DFT results

- CF4 [Cmc21], at 2 GPa: r²SCAN+rVV10 average electron effective mass 0.65 m_0
- CsKUBr₆ [F4̄3m, no. 216]: PET-OMat-S (machine-learned potential) volume 39.9 Å3/atom
- Bi₆S₂Te₇ [C2/m, no. 12]: MACE-MPA-0+D3(BJ) (machine-learned potential) compression modulus 37 GPa
- Pb₂CN₂Cl₂ [C2/m, no. 12]: DD-r²SCANH calculated minimum direct band gap 3.831 eV
- Ta₂CoNiSi₂ [R3̄m, no. 166]: PBEsol (remark: without LO-TO splitting) highest phonon wavenumber at q = 0 (without LO–TO splitting) 341 cm⁻¹
- MgPd5Al4 [P4/mmm]: HSE12s calculated band gap 0.00 eV
- Ir₅Al₆ [Immm, no. 71]: SCAN density of states within about 0.4 eV of the Fermi energy 0.246 states/eV per atom
- ZrPt₃Ge₂Si₂ [Pm, no. 6]: PBEsol volume 16.5 Å3/atom